{"formula": "KCd₂InSe₄", "sg": "I4̄2m, no. 121", "xc": "r2SCAN+D3(BJ)-ATM", "remark": "doubtful: it relaxed to a cell whose proportions differ from the given one's by over 8%", "heat of formation [eV per atom]": -0.84}
{"formula": "CsLaTl2I6", "sg": "R3", "xc": "SCAN", "remark": "doubtful: it includes the strain energy of another functional's geometry", "heat of formation [eV per atom]": -1.45}
{"formula": "Nb2RuN", "sg": "P-6m2", "xc": "MS-PBEl", "heat of formation [eV per atom]": -0.38}
{"formula": "CuAg3", "sg": "Pm-3m", "xc": "WC", "heat of formation [eV per atom]": 0.08}